Simulation summary

Crystal & Case & Functional & Shortest Cl–W distance between the molecule and the surface (Cl in the molecule, W in the surface) [Å] & Shortest Hf–W distance between the molecule and the surface (Hf in the molecule, W in the surface) [Å] & h(Hf) of the precursor above the uppermost heavy atom of the unperturbed layer [Å] & Adsorbate net charge from Bader analysis [e] \\
\hline
clean tungsten (110) surface & HfCl4 adsorbed on a full inhibitor layer of (3-aminopropyl)triethoxysilane (bound by APTES → SiC7H18NO2* + C2H5O*; 1.3 per nm²), less one molecule per cell,, 1.48 nm² cell & r2SCAN+rVV10 & 2.52 & 2.80 & -2.2 & -0.80 \\